Calculated properties

r2SCAN + T-matrix and Boltzmann transport gives the boron interstitial in 3C-SiC (space group F4̄3m) (charge +1, defect conc. 1E20 cm-3, w/o free-carrier scattering) (remark: this method missed its lab check on dopants that give free carriers; the defect's scattering is probably a little low) a mean phonon-defect scattering rate (2 THz) of 0.087 ns⁻¹, a mean phonon-defect scattering rate (3 THz) of 0.49 ns⁻¹, a mean phonon-defect scattering rate (4 THz) of 1.9 ns⁻¹, a mean phonon-defect scattering rate (6 THz) of 22 ns⁻¹, a mean phonon-defect scattering rate (8 THz) of 110 ns⁻¹ and a mean phonon-defect scattering rate (12 THz) of 120 ns⁻¹.